First-principles data

Task: estimate the PET-OMat-S (machine-learned potential) result for VBiTe₄ [P2/m, #10] (-1.2% biaxial strain in the (001) plane) (remark: doubtful: it relaxed to a cell whose proportions differ from the given one's by over 8%).
Answer: average volume per atom 31 Å³ per atom

Task: estimate the GGA-PBEsol result for TiZrO4 [R-3m].
Answer: average volume per atom 10 Å³ per atom

Task: estimate the PET-OMat-S (machine-learned potential) result for W₂Ta₂HfC₅ [Imm2, #44].
Answer: average volume per atom 11 Å³ per atom

Q: What does EAM (force field) give for Al₁₀MoW [P312, #149]?
A: The average volume per atom is 17 Å³ per atom.

Task: estimate the PBE+D3(BJ) result for GaBNAs [P6̄m2, #187] (at 1 GPa).
Answer: average volume per atom 16 Å³ per atom

Q: What does LDA give for WHfO₅ [I4mm, #107]?
A: The average volume per atom is 19 Å³ per atom.

Task: estimate the GGA-PBEsol result for Al₂CuTi [Pmn2₁, #31].
Answer: average volume per atom 15 Å³ per atom

Q: What does GGA-PBEsol give for NbHf₂N₃ [I4/mmm, #139]?
A: The average volume per atom is 11 Å³ per atom.